Calculated properties

When Ge2Sn (space group Imm2) is calculated with TASK, the density of states within about 0.2 eV of the Fermi level is 0.004 states/eV per atom.
We ran DFT (LDA) on rhombohedral Br6Cu2Mo (space group R-3) ((0001)-plane biaxial strain: +2.4%, cell clamped out of plane) and found that its density of states within about 0.2 eV of the Fermi level is 0.520 states/eV per atom, its spin polarisation near the Fermi level is 99.76 % and its largest spin moment on one atom is 2.060 μB.
When trigonal C4MoSi2V (space group P3m1) (P = 4 GPa) is calculated with TASK, the density of states within about 0.2 eV of the Fermi level is 0.388 states/eV per atom.
When trigonal SSe3Te2Zr3 (space group P3m1) is calculated with rVV10, the density of states within about 0.2 eV of the Fermi level is 0.256 states/eV per atom.
When orthorhombic AlCuNbW (space group Pmm2) (keeping the NbWIrCu lattice) is calculated with DFT-HSE06, the density of states within about 0.2 eV of the Fermi level is 0.455 states/eV per atom and the mean Fermi velocity is 3.976 10⁵ m/s.
We ran DFT (LDA) on Ti2VB6 (space group P6/mmm) and found that its density of states within about 0.2 eV of the Fermi level is 0.258 states/eV per atom.
We ran vdW-DF3-opt2 on AgMg3Zn2 (space group Amm2) and found that its density of states within about 0.2 eV of the Fermi level is 0.265 states/eV per atom.
When tetragonal IrMo2Rh (space group P4/mmm) ((001)-plane biaxial strain: +2.4%, cell clamped out of plane) is calculated with DFT-HSE06, the density of states within about 0.2 eV of the Fermi level is 0.409 states/eV per atom, the mean Fermi velocity is 8.398 10⁵ m/s, the energy relative to the unstrained cell is 37.48 meV/atom and the mean in-plane stress, positive in tension is 16.35 GPa.